Simulation summary

PBEsol predicts that a Se(Sb) center (next to 2 B) in In2BSb3 (space group I-4m2) (1 in 15) (remark: doubtful: a missing or small moment may come from starting with too little spin, or none) has a near-Fermi-level density of states (DOS, window half-width ≈ 0.4 eV) of 0.175 states/eV per atom.